Compound; System; Functional; Remark; Infrared band strength per cell for out-of-plane polarisation [km/mol]
α-cristobalite SiO2(101) with 4.9 single silanols per nm²; "band of the C-H stretch of CH2 bonded to two C (the lower in wavenumber of 2 such; one mode per cell) at the reacting site after the step Ru(chd)(CO)3 → Ru(chd)(CO)2* + CO (chd = 1,3-cyclohexadiene), 1.6 nm² cell"; rev-vdW-DF2; "not checked against measurements; the product may have lower forms"; 2.9